amorphous Ta2O5 surface with OH at an areal density of 4.7 nm⁻², Si atom (in Cl3Si; bonded to 3 Cl, and to O of the surface) of reacted SiCl4 (split into Cl3Si (on O) and Cl (with no bond to the surface)), surface coverage 0.79 nm⁻²; r2SCAN on r2SCAN+rVV10 geometries (remark: one small patch, and a learned potential made the glass; the surface is metastable, as it has a lower form; other products may be lower); ground-state Bader charge of Si: 2.99 e; Q_Bader of Si (final state, incl. core-hole charge): 2.66 e; number of electrons gained by the adsorbate on core-hole formation from Bader analysis, which overestimates the charge transfer: 0.26